Relaxed structures from a DFT study of V on Si's site at the C core of the Frank partial of vacancy type in SiC (P63mc)

They can include metastable forms and reference structures, such as a clean host or a free molecule. Learned potentials proposed many of the starting structures, and made any amorphous part.

The defect in the dipole's cell (C360Si359V, charge +1), relaxed in r2SCAN:
720
Lattice="15.9459 -19.0004 0.0069 16.0182 19.0004 0.1043 0 0 12.3107" pbc="T T T"
C 15.935 -9.073 0.032
Si 19.473 -8.435 0.049
C 21.252 -8.997 0.052
C 14.194 -6.485 0.05
C 19.48 -6.547 0.071
Si 15.981 -5.929 0.068
Si 21.235 -5.865 0.074
C 16.027 -4.058 0.103
C 21.252 -3.999 0.094
C 10.7 -3.708 0.066
Si 17.792 -3.437 0.109
Si 12.538 -3.33 0.103
C 17.867 -1.564 0.148
Si 21.357 -0.914 0.149
C 9.018 2.887 0.105
Si 10.741 3.759 0.135
Si 21.249 3.989 0.145
Si 16.035 4.059 0.147
C 10.696 5.614 0.107
Si 7.12 5.75 0.063
C 16.011 5.931 0.119
C 21.276 5.851 0.106
Si 12.464 6.383 0.113
Si 17.772 6.572 0.113
C 7.129 7.654 0.063
C 12.471 8.258 0.093
C 17.769 8.464 0.09
Si 10.662 8.686 0.083
Si 15.993 9.08 0.089
C 10.664 10.566 0.064
C 12.653 -1.493 0.186
Si 16.128 -0.933 0.158
Si 10.935 -0.85 0.21
C 16.117 0.932 0.188
C 10.975 0.953 0.222
Si 14.384 1.554 0.195
Si 19.538 1.551 0.219
C 14.293 3.412 0.154
C 19.492 3.422 0.153
C 21.274 0.916 0.301
V 9.048 0.923 0.472
Si 6.352 0.234 1.299
C 25.259 0.46 1.346
C 7.99 -3.334 1.435
C 2.631 -2.901 1.45
Si 4.457 -2.314 1.431
C 4.502 -0.357 1.362
Si 0.791 0.325 1.431
C 16.787 -16.753 1.473
C 18.621 -14.202 1.523
C 13.234 -14.037 1.502
Si 15.032 -13.488 1.515
C 15.042 -11.569 1.544
C 9.731 -11.098 1.52
Si 13.286 -10.822 1.537
C 7.944 -8.388 1.505
Si 11.514 -8.148 1.54
C 6.161 -5.681 1.483
Si 7.966 -5.242 1.474
Si 24.227 -1.103 1.539
C 30.897 -0.305 1.54
Si 27.187 0.532 1.48
C 6.371 2.271 1.489
Si 2.666 2.879 1.475
Si 20.408 -13.52 1.55
C 20.403 -11.591 1.575
Si 18.608 -10.997 1.563
C 18.598 -9.097 1.581
C 13.265 -8.929 1.555
C 23.925 -8.747 1.6
Si 16.83 -8.457 1.577
Si 22.118 -8.305 1.596
C 16.843 -6.567 1.603
C 22.117 -6.438 1.61
C 11.517 -6.263 1.558
Si 18.61 -5.937 1.613
Si 13.337 -5.829 1.59
Si 23.865 -5.71 1.6
C 18.644 -4.064 1.641
C 13.39 -3.976 1.634
C 23.843 -3.89 1.598
Si 15.178 -3.416 1.646
Si 20.395 -3.404 1.641
Si 9.803 -3.021 1.605
Si 25.497 -2.975 1.592
C 29.111 -2.932 1.567
C 27.367 2.521 1.564
Si 29.188 3.027 1.577
Si 8.058 3.313 1.63
Si 23.878 3.8 1.577
C 8.034 5.219 1.613
C 23.934 5.646 1.589
Si 25.755 6.003 1.602
Si 9.784 6.104 1.639
Si 20.416 6.507 1.642
C 9.799 7.984 1.624
Si 7.984 8.376 1.604
C 15.124 8.424 1.632
C 20.418 8.39 1.622
Si 23.994 8.72 1.611
Si 13.331 8.945 1.628
Si 18.656 9.076 1.625
C 13.32 10.844 1.607
C 18.641 10.975 1.606
Si 11.511 11.301 1.601
Si 22.2 11.408 1.605
Si 16.858 11.633 1.604
C 11.496 13.216 1.589
C 16.842 13.556 1.584
Si 13.218 14.09 1.581
Si 18.638 14.171 1.58
Si 14.972 16.756 1.557
C 15.261 -1.55 1.691
C 20.487 -1.544 1.682
Si 13.534 -0.913 1.717
Si 18.728 -0.936 1.69
C 13.531 0.928 1.733
C 18.692 0.928 1.747
Si 16.956 1.564 1.724
C 11.673 3.323 1.688
C 16.895 3.439 1.689
C 22.093 3.359 1.688
Si 13.411 3.993 1.686
Si 18.642 4.056 1.687
C 13.372 5.842 1.657
C 18.641 5.931 1.656
Si 15.128 6.538 1.654
C 9.872 -1.158 1.778
Si 11.787 1.511 1.783
Si 22.167 1.514 1.879
C 8.65 -0.156 2.176
C 7.236 -0.623 2.69
Si 24.479 1.275 2.832
Si 7.151 -2.559 2.939
Si 3.56 0.306 2.935
C 14.043 -16.691 3.007
Si 15.874 -16.097 3.018
C 15.915 -14.173 3.05
Si 12.383 -13.297 3.046
Si 8.847 -7.855 3.045
C 8.831 -5.954 3.028
Si 5.301 -4.966 3.016
C 5.327 -3.027 2.982
C 1.72 -0.326 2.961
C 28.062 -0.269 3.042
C 3.592 2.235 3.006
Si 5.407 2.906 3.041
Si 17.713 -13.556 3.065
C 17.718 -11.638 3.095
C 12.384 -11.383 3.072
Si 15.942 -10.969 3.088
Si 21.265 -10.885 3.121
Si 10.638 -10.57 3.062
C 15.935 -9.073 3.109
C 21.253 -8.998 3.129
C 10.6 -8.677 3.073
Si 14.178 -8.365 3.101
Si 19.473 -8.435 3.126
Si 24.799 -8.039 3.14
C 14.193 -6.485 3.126
C 19.48 -6.547 3.149
C 24.8 -6.169 3.138
Si 15.981 -5.929 3.144
Si 10.657 -5.572 3.095
Si 26.521 -5.266 3.134
C 10.7 -3.697 3.142
Si 22.99 -3.316 3.136
C 26.493 -3.336 3.128
Si 28.158 -2.332 3.101
C 23.153 -1.42 3.11
Si 29.961 0.356 3.076
C 24.699 3.093 3.094
Si 26.545 3.325 3.112
C 5.389 4.865 3.08
C 26.602 5.248 3.137
Si 7.12 5.747 3.142
Si 23.075 6.328 3.14
C 7.129 7.652 3.14
C 23.077 8.203 3.148
C 10.664 10.565 3.141
C 21.302 10.843 3.147
C 15.975 10.982 3.147
Si 14.175 11.554 3.142
Si 19.534 11.58 3.144
C 14.148 13.495 3.123
C 19.521 13.498 3.124
Si 15.928 14.187 3.12
C 15.904 16.117 3.099
Si 17.726 16.748 3.091
Si 21.236 -5.866 3.152
C 16.026 -4.057 3.178
C 21.252 -3.999 3.171
Si 17.792 -3.437 3.185
Si 12.543 -3.333 3.178
C 17.865 -1.563 3.223
Si 16.125 -0.934 3.231
Si 21.357 -0.914 3.226
C 8.988 2.872 3.2
C 14.29 3.411 3.229
C 19.492 3.422 3.23
Si 10.736 3.755 3.223
Si 21.249 3.989 3.222
Si 16.032 4.058 3.224
C 10.691 5.608 3.187
C 16.01 5.93 3.197
C 21.276 5.85 3.183
Si 12.462 6.38 3.191
Si 17.772 6.571 3.191
C 12.47 8.256 3.171
C 17.769 8.463 3.168
Si 10.662 8.685 3.161
Si 21.321 8.952 3.158
Si 15.993 9.079 3.167
C 12.666 -1.504 3.253
Si 10.955 -0.864 3.298
C 16.11 0.931 3.257
Si 14.373 1.553 3.267
Si 19.538 1.551 3.295
C 11.014 0.922 3.352
C 21.274 0.916 3.378
Si 9.203 1.04 3.507
Si 6.322 0.214 4.344
C 4.48 -0.367 4.442
C 25.259 0.46 4.424
C 7.991 -3.331 4.505
C 2.622 -2.907 4.53
Si 4.444 -2.32 4.51
Si 0.788 0.324 4.51
C 16.785 -16.754 4.551
C 18.62 -14.202 4.601
C 13.234 -14.037 4.58
Si 15.032 -13.488 4.593
Si 20.407 -13.519 4.628
C 15.043 -11.569 4.622
C 9.731 -11.099 4.597
Si 18.608 -10.997 4.64
Si 13.286 -10.822 4.615
C 13.265 -8.928 4.633
C 7.944 -8.389 4.583
Si 11.513 -8.147 4.617
C 11.517 -6.261 4.634
C 6.161 -5.681 4.56
Si 7.966 -5.237 4.552
C 29.11 -2.932 4.645
Si 24.226 -1.103 4.617
C 30.895 -0.306 4.619
Si 27.187 0.532 4.558
C 6.349 2.276 4.566
C 27.367 2.521 4.641
Si 2.664 2.878 4.554
Si 14.971 16.755 4.635
C 20.403 -11.591 4.651
C 18.598 -9.097 4.659
C 23.925 -8.747 4.678
Si 16.83 -8.457 4.655
Si 22.118 -8.305 4.673
C 16.843 -6.567 4.68
C 22.117 -6.438 4.688
Si 18.609 -5.937 4.69
Si 13.338 -5.831 4.667
Si 23.865 -5.71 4.678
C 18.644 -4.063 4.717
C 13.393 -3.979 4.711
C 23.843 -3.89 4.675
Si 15.18 -3.417 4.723
Si 20.395 -3.404 4.718
Si 9.809 -3.014 4.69
Si 25.497 -2.975 4.67
Si 29.188 3.026 4.655
Si 8.034 3.315 4.714
Si 23.878 3.799 4.654
C 8.03 5.219 4.695
C 23.933 5.646 4.667
C 13.373 5.843 4.735
C 18.641 5.931 4.733
Si 25.755 6.003 4.68
Si 9.78 6.102 4.719
Si 15.128 6.538 4.732
Si 20.416 6.507 4.72
C 9.799 7.983 4.702
Si 7.983 8.376 4.681
C 15.124 8.424 4.71
C 20.417 8.389 4.7
Si 23.994 8.72 4.688
Si 13.331 8.945 4.706
Si 18.655 9.075 4.703
C 13.32 10.843 4.684
C 18.64 10.973 4.687
Si 11.511 11.301 4.678
Si 22.2 11.408 4.684
Si 16.857 11.632 4.683
C 11.496 13.216 4.667
C 16.839 13.554 4.663
Si 13.217 14.089 4.659
Si 18.633 14.167 4.659
C 15.267 -1.552 4.767
C 20.487 -1.544 4.758
Si 13.541 -0.914 4.791
Si 18.728 -0.937 4.766
C 13.557 0.927 4.817
C 18.69 0.928 4.821
Si 16.954 1.563 4.797
C 11.678 3.322 4.77
C 16.894 3.439 4.765
C 22.093 3.359 4.765
Si 13.412 3.993 4.765
Si 18.642 4.055 4.764
C 9.936 -1.178 4.873
Si 11.821 1.509 4.867
Si 22.166 1.514 4.956
C 8.759 -0.078 5.152
C 7.283 -0.564 5.716
Si 24.479 1.274 5.91
Si 7.174 -2.52 5.997
C 1.718 -0.326 6.042
Si 3.559 0.303 6.012
C 14.043 -16.691 6.085
Si 15.874 -16.098 6.096
C 15.915 -14.173 6.128
Si 17.713 -13.556 6.143
Si 12.383 -13.297 6.123
C 12.385 -11.383 6.149
Si 10.638 -10.57 6.139
C 10.6 -8.677 6.149
Si 8.847 -7.854 6.122
C 8.832 -5.952 6.105
Si 5.309 -4.955 6.092
C 5.342 -3.009 6.056
C 28.062 -0.269 6.12
C 3.588 2.235 6.085
Si 5.402 2.908 6.113
C 17.718 -11.638 6.172
Si 15.943 -10.969 6.166
Si 21.265 -10.884 6.199
C 15.936 -9.073 6.186
C 21.252 -8.997 6.207
Si 14.178 -8.366 6.178
Si 19.473 -8.434 6.204
Si 24.799 -8.039 6.218
C 14.195 -6.487 6.203
C 19.48 -6.546 6.226
C 24.8 -6.169 6.216
Si 15.982 -5.93 6.222
Si 21.235 -5.865 6.229
Si 10.66 -5.574 6.174
Si 26.521 -5.266 6.212
C 21.251 -3.999 6.249
C 10.706 -3.707 6.221
Si 22.99 -3.316 6.213
C 26.493 -3.336 6.206
Si 28.159 -2.332 6.18
C 23.153 -1.42 6.188
Si 29.962 0.356 6.155
C 24.699 3.093 6.172
Si 26.544 3.325 6.19
C 5.385 4.869 6.16
C 26.602 5.248 6.215
Si 7.117 5.751 6.221
Si 23.075 6.328 6.217
C 7.128 7.655 6.218
C 23.077 8.203 6.226
C 12.47 8.256 6.249
C 17.769 8.463 6.246
Si 10.662 8.686 6.238
Si 21.321 8.953 6.236
Si 15.993 9.079 6.245
C 10.664 10.565 6.219
C 21.303 10.844 6.225
C 15.974 10.982 6.225
Si 14.175 11.554 6.22
Si 19.537 11.583 6.221
C 14.147 13.495 6.201
C 19.526 13.504 6.201
Si 15.927 14.187 6.198
C 15.902 16.117 6.178
Si 17.724 16.748 6.17
C 16.028 -4.058 6.256
Si 17.793 -3.438 6.262
Si 12.547 -3.336 6.255
C 17.87 -1.564 6.3
C 12.687 -1.51 6.334
Si 16.131 -0.935 6.307
Si 21.356 -0.914 6.304
C 16.123 0.93 6.337
Si 14.391 1.552 6.346
C 8.991 2.866 6.273
C 14.295 3.411 6.307
C 19.492 3.421 6.307
Si 10.737 3.753 6.299
Si 21.249 3.989 6.3
Si 16.035 4.058 6.301
C 10.691 5.608 6.265
C 16.012 5.931 6.274
C 21.276 5.85 6.261
Si 12.462 6.38 6.269
Si 17.772 6.571 6.269
Si 10.979 -0.867 6.377
C 11.044 0.921 6.433
Si 19.537 1.551 6.372
C 21.273 0.916 6.455
Si 9.228 1.031 6.561
Si 6.355 0.237 7.403
C 4.499 -0.358 7.514
C 25.259 0.46 7.501
C 16.786 -16.753 7.631
C 6.165 -5.676 7.637
Si 7.968 -5.229 7.626
C 7.997 -3.317 7.577
C 2.629 -2.902 7.606
Si 4.455 -2.309 7.583
Si 0.792 0.324 7.59
Si 27.187 0.531 7.636
C 6.354 2.286 7.642
Si 2.665 2.878 7.632
C 18.62 -14.202 7.679
C 13.234 -14.037 7.658
Si 15.032 -13.488 7.671
Si 20.406 -13.517 7.705
C 15.043 -11.569 7.699
C 20.402 -11.589 7.73
C 9.731 -11.098 7.675
Si 18.608 -10.996 7.718
Si 13.287 -10.822 7.693
C 18.598 -9.096 7.737
C 13.266 -8.929 7.711
Si 16.829 -8.456 7.733
C 7.945 -8.387 7.66
Si 11.515 -8.15 7.694
C 11.52 -6.267 7.71
Si 13.34 -5.833 7.745
Si 25.497 -2.975 7.748
C 29.111 -2.932 7.724
Si 24.226 -1.103 7.694
C 30.897 -0.305 7.698
C 27.367 2.521 7.719
Si 29.188 3.027 7.733
Si 23.878 3.799 7.732
C 23.933 5.646 7.744
C 11.496 13.216 7.744
C 16.842 13.556 7.74
Si 13.217 14.09 7.737
Si 18.638 14.172 7.735
Si 14.972 16.755 7.714
C 23.924 -8.746 7.755
Si 22.118 -8.305 7.751
C 16.842 -6.566 7.758
C 22.117 -6.437 7.765
Si 18.609 -5.937 7.768
Si 23.865 -5.71 7.756
C 18.643 -4.063 7.796
C 13.397 -3.983 7.788
C 23.843 -3.89 7.753
Si 15.183 -3.419 7.801
Si 20.395 -3.405 7.796
Si 9.816 -3.013 7.762
C 15.279 -1.554 7.846
C 20.487 -1.544 7.837
Si 18.728 -0.937 7.845
Si 8.038 3.316 7.782
C 11.685 3.326 7.847
C 16.896 3.438 7.844
C 22.092 3.359 7.843
Si 13.417 3.996 7.841
Si 18.643 4.055 7.842
C 8.031 5.221 7.771
C 13.375 5.845 7.812
C 18.642 5.931 7.811
Si 25.755 6.003 7.758
Si 9.78 6.105 7.795
Si 15.13 6.54 7.809
Si 20.416 6.507 7.798
C 9.798 7.985 7.779
Si 7.983 8.378 7.759
C 15.125 8.425 7.788
C 20.418 8.39 7.778
Si 23.994 8.721 7.766
Si 13.332 8.945 7.783
Si 18.656 9.076 7.781
C 13.32 10.844 7.762
C 18.642 10.976 7.764
Si 11.511 11.301 7.756
Si 22.202 11.412 7.761
Si 16.858 11.634 7.76
C 9.948 -1.177 7.945
Si 13.557 -0.915 7.866
C 13.577 0.927 7.895
C 18.693 0.927 7.901
Si 11.846 1.515 7.935
Si 16.958 1.562 7.878
Si 22.165 1.514 8.034
C 8.773 -0.065 8.217
C 7.292 -0.547 8.797
Si 24.479 1.275 8.987
C 5.349 -3.003 9.133
Si 7.18 -2.511 9.071
C 1.732 -0.324 9.121
Si 3.581 0.307 9.088
C 14.043 -16.691 9.163
Si 15.875 -16.097 9.174
C 15.915 -14.172 9.206
Si 17.713 -13.555 9.221
Si 12.383 -13.297 9.201
C 12.384 -11.383 9.227
Si 15.943 -10.969 9.244
Si 10.638 -10.57 9.217
C 10.6 -8.676 9.228
Si 8.847 -7.852 9.199
C 8.832 -5.949 9.181
Si 10.663 -5.581 9.247
Si 5.313 -4.951 9.168
C 28.062 -0.269 9.198
Si 29.962 0.357 9.233
C 3.595 2.237 9.164
Si 5.407 2.913 9.186
C 24.698 3.093 9.249
C 5.387 4.871 9.238
Si 17.731 16.751 9.247
C 17.718 -11.637 9.25
Si 21.264 -10.884 9.277
C 15.935 -9.073 9.265
C 21.252 -8.997 9.285
Si 14.178 -8.365 9.257
Si 19.473 -8.434 9.282
Si 24.799 -8.038 9.295
C 14.194 -6.485 9.284
C 19.48 -6.546 9.304
C 24.8 -6.169 9.294
Si 15.981 -5.929 9.301
Si 21.235 -5.865 9.307
Si 26.521 -5.266 9.29
C 16.027 -4.058 9.337
C 21.251 -3.999 9.327
C 10.714 -3.717 9.29
Si 17.793 -3.438 9.342
Si 12.554 -3.34 9.33
Si 22.99 -3.316 9.291
C 26.493 -3.336 9.284
Si 28.159 -2.332 9.257
C 23.153 -1.42 9.266
C 9.002 2.878 9.345
Si 26.544 3.325 9.268
C 26.602 5.248 9.292
C 10.693 5.614 9.341
Si 7.118 5.752 9.296
C 21.276 5.85 9.339
Si 23.075 6.328 9.295
Si 12.464 6.383 9.346
Si 17.773 6.572 9.346
C 7.128 7.656 9.296
C 23.077 8.204 9.303
C 12.47 8.258 9.326
C 17.769 8.464 9.324
Si 10.662 8.687 9.316
Si 21.322 8.954 9.313
Si 15.994 9.081 9.323
C 10.664 10.566 9.297
C 21.304 10.846 9.302
C 15.975 10.984 9.303
Si 14.176 11.555 9.297
Si 19.538 11.585 9.299
C 14.149 13.496 9.279
C 19.53 13.507 9.279
Si 15.93 14.189 9.276
C 15.907 16.119 9.256
C 17.868 -1.564 9.382
C 12.701 -1.514 9.407
Si 11.004 -0.871 9.429
Si 16.13 -0.935 9.39
Si 21.356 -0.914 9.382
C 16.125 0.93 9.419
Si 14.395 1.554 9.427
C 14.297 3.412 9.385
C 19.492 3.421 9.386
Si 10.747 3.764 9.372
Si 21.249 3.989 9.378
Si 16.037 4.059 9.379
C 16.013 5.931 9.352
C 11.074 0.917 9.495
C 21.273 0.916 9.534
Si 19.537 1.551 9.451
Si 9.277 1.061 9.605
Si 6.385 0.265 10.491
C 4.53 -0.354 10.602
C 25.259 0.46 10.579
C 16.788 -16.753 10.708
C 13.234 -14.037 10.735
Si 15.032 -13.487 10.748
C 7.945 -8.387 10.737
C 6.166 -5.674 10.714
Si 7.969 -5.229 10.705
C 8.002 -3.311 10.659
C 2.637 -2.898 10.685
Si 4.467 -2.306 10.661
Si 0.794 0.325 10.665
Si 27.186 0.532 10.713
C 6.367 2.292 10.719
Si 2.667 2.879 10.708
C 18.621 -14.201 10.757
Si 20.408 -13.519 10.784
C 15.043 -11.569 10.777
C 20.403 -11.591 10.809
C 9.731 -11.098 10.753
Si 18.608 -10.996 10.796
Si 13.286 -10.822 10.77
C 18.598 -9.097 10.814
C 13.266 -8.929 10.789
C 23.925 -8.746 10.833
Si 16.83 -8.457 10.81
Si 22.118 -8.305 10.829
Si 11.514 -8.149 10.773
C 16.843 -6.567 10.836
C 22.117 -6.437 10.843
C 11.518 -6.264 10.791
Si 18.609 -5.937 10.846
Si 13.338 -5.83 10.826
Si 23.865 -5.71 10.833
C 23.843 -3.89 10.831
Si 9.829 -3.044 10.825
Si 25.497 -2.975 10.825
C 29.112 -2.931 10.801
Si 24.226 -1.103 10.772
C 30.898 -0.305 10.774
C 27.367 2.521 10.797
Si 29.188 3.027 10.811
Si 23.878 3.8 10.81
C 8.033 5.225 10.847
C 23.933 5.646 10.822
Si 25.755 6.003 10.835
Si 7.983 8.378 10.837
Si 23.994 8.721 10.843
C 13.32 10.844 10.84
C 18.643 10.977 10.841
Si 11.511 11.302 10.834
Si 22.202 11.412 10.838
Si 16.859 11.635 10.838
C 11.497 13.216 10.822
C 16.844 13.558 10.818
Si 13.218 14.09 10.814
Si 18.641 14.175 10.813
Si 14.973 16.756 10.791
C 18.644 -4.064 10.874
C 13.392 -3.977 10.873
Si 15.18 -3.417 10.882
Si 20.395 -3.404 10.874
C 15.266 -1.551 10.93
C 20.487 -1.544 10.915
Si 18.729 -0.937 10.925
Si 8.055 3.32 10.856
C 11.686 3.334 10.921
C 16.895 3.439 10.923
C 22.093 3.359 10.921
Si 13.42 3.999 10.919
Si 18.643 4.056 10.92
C 13.376 5.846 10.889
C 18.642 5.931 10.889
Si 9.783 6.107 10.873
Si 15.13 6.541 10.887
Si 20.416 6.507 10.875
C 9.799 7.986 10.857
C 15.125 8.425 10.865
C 20.418 8.39 10.855
Si 13.332 8.946 10.861
Si 18.656 9.077 10.859
C 9.974 -1.211 10.979
Si 13.542 -0.91 10.95
C 13.567 0.931 10.976
C 18.693 0.928 10.981
Si 11.837 1.526 11.006
Si 16.957 1.563 10.959
Si 22.166 1.514 11.112
C 8.862 -0.146 11.212
C 7.394 -0.51 11.905
Si 24.479 1.275 12.065
C 14.043 -16.691 12.24
Si 5.317 -4.951 12.247
C 5.362 -2.992 12.212
Si 7.203 -2.525 12.175
C 1.729 -0.324 12.195
Si 3.574 0.308 12.163
C 3.597 2.237 12.24
Si 15.875 -16.097 12.251
C 15.915 -14.172 12.283
Si 17.713 -13.555 12.298
Si 12.383 -13.297 12.279
C 17.718 -11.637 12.328
C 12.384 -11.383 12.305
Si 15.942 -10.969 12.321
Si 10.638 -10.57 12.295
C 10.6 -8.677 12.306
Si 14.178 -8.365 12.335
Si 8.846 -7.855 12.277
C 8.83 -5.952 12.259
Si 10.659 -5.579 12.331
Si 28.159 -2.332 12.334
C 23.153 -1.42 12.343
C 28.062 -0.269 12.275
Si 29.962 0.357 12.309
Si 5.411 2.907 12.264
C 24.699 3.093 12.327
Si 26.544 3.325 12.345
C 5.39 4.865 12.317
C 15.907 16.119 12.332
Si 17.73 16.751 12.323
Si 21.265 -10.884 12.355
Si 24.799 -8.039 12.373
C 24.8 -6.169 12.371
Si 26.521 -5.266 12.367
Si 22.99 -3.316 12.369
C 26.494 -3.336 12.361
C 26.602 5.248 12.37
Si 23.075 6.328 12.373
C 23.077 8.204 12.38
Si 21.321 8.953 12.39
C 21.304 10.845 12.378
C 15.975 10.983 12.38
Si 14.175 11.555 12.375
Si 19.539 11.585 12.376
C 14.149 13.496 12.356
C 19.532 13.51 12.357
Si 15.929 14.189 12.353
